First-principles data

With HSE06, we obtain for the Pd4Ag3Ga(100) surface (No. 139) (4.2 Å slab) (remark: doubtful) an electron work function of 4.59 eV.
Calculations on the In2AlF6(010) surface (No. 12) (7.2 Å slab) with r²SCAN (remark: doubtful) yield an electron work function of 5.57 eV.
Calculations on the LaYInGa(110) surface (No. 99) (10.4 Å slab) with HSE06 yield an electron work function of 3.21 eV.
Calculations on the Mn6Co5Ga(010) surface (No. 65) (6.0 Å slab) with GGA-PBEsol yield an electron work function of 4.76 eV.
Calculations on the (100) surface of TaRuCu2 (I4/mmm) (3.6 Å film) with r²SCAN yield an electron work function of 4.24 eV.
With LDA, we obtain for the Sc3CoAl3Sn2(10-10) surface (No. 189) (6.0 Å slab) an electron work function of 4.18 eV.
With r²SCAN, we obtain for a (100) film of TaRuRhGe (about 8 Å thick, with Co for the outermost Rh) an electron work function of 4.56 eV.
Calculations on the MgPd7Sb2As2(001) surface (No. 12) (15.0 Å slab) with v2-sregTM (remark: doubtful) yield an electron work function of 4.82 eV.
Calculations on the Ag8Zn2Ga(110) surface (No. 12) (7.8 Å slab) with HSEsol yield an electron work function of 4.19 eV.
With GGA-PBEsol, we obtain for the (11-20) surface of Cr2MoVN4 (P-6m2) (4.1 Å film) (remark: doubtful) an electron work function of 4.11 eV.
With LDA, we obtain for the Mo6Cr7(10-11) surface (No. 166) (12.3 Å slab) an electron work function of 4.50 eV.
Calculations on the Sc3Sb2S(10-10) surface (No. 164) (13.6 Å slab) with v2-sregTM yield an electron work function of 3.65 eV.
With v2-sregTM, we obtain for the (10-10) surface of Hf2N (P-3m1) (13.9 Å film) an electron work function of 3.68 eV.
With SG4, we obtain for the Ca4Rh2Zn3(001) surface (No. 12) (13.1 Å slab) an electron work function of 2.71 eV.
With GGA-PBEsol, we obtain for a 2D form of ordered HfS1.5Te0.5 (remark: doubtful) an electron work function of 5.06 eV.
Calculations on the (100) surface of VCo5 (Cmmm) (8.7 Å film) with SCAN+rVV10 (remark: doubtful) yield an electron work function of 4.40 eV.
Calculations on a film with its surfaces parallel to the (100) planes of CuAl8 (film thickness ~8 Å, {110}-oriented with respect to the parent cubic axes, Co in place of the outermost Al) with HSE06 (remark: doubtful) yield an electron work function of 4.29 eV.
Calculations on a film with its surfaces parallel to the (110) planes of TiFe2Rh (thickness ≈ 8 Å, Os substituted for the outermost Fe) with MS-B86bl yield an electron work function of 4.36 eV.
Calculations on the ThPo2Br2(110) surface (No. 12) (11.8 Å slab) with GGA-PBEsol yield an electron work function of 5.13 eV.
With LDA, we obtain for a (010) film of Ta3Al (about 10 Å thick (on the ordered crystal's own axes), with In for the outermost Al) an electron work function of 4.99 eV.
Calculations on the MgPdF4(010) surface (No. 65) (10.0 Å slab) with GGA-PBEsol yield an electron work function of 6.16 eV.
With HSE06+D3(BJ), we obtain for a sheet of NbMo3S4Se4 (Cm) (2 layers) an electron work function of 5.85 eV.
Calculations on a film with its surfaces parallel to the (110) planes of Mg4ZnGa (thickness ≈ 12 Å, Al substituted for the outermost Ga) with WC yield an electron work function of 3.38 eV.
Calculations on a film with its surfaces parallel to the (0001) planes of BaPb3 (around 14 Å in thickness) with HISS yield an electron work function of 3.22 eV.